crystal, functional, remark, migration barrier of the pair of substitutional Ti and a vacancy on Ru sites (along [1-210]) [eV], migration barrier of the pair of substitutional Ti and a vacancy on Ru sites (along [10-1-4]) [eV]
diffusion of Ti along the (20-21)[1-210] symmetric tilt GB in hcp Ru, RPBE, the same calculation in r2SCAN missed its lab check, 1.68, 2.97